First-principles data

compound	symmetry	case	functional	ionization potential (IP) [eV]
hexagonal K3Bi	P63/mmc	(0001) surface, 10.9 Å film	r²SCAN+SOC	2.14
CuLa₃O₆(110)	P2/m	9.5 Å film	EV93	4.56
Al₂CO (aluminum monoxycarbide)	I4̄2d	(110) slab, 4.7 Å film	LAK	4.94
CuSbSe(010)	Pnma	6.1 Å film	DFT (r2SCAN)	4.94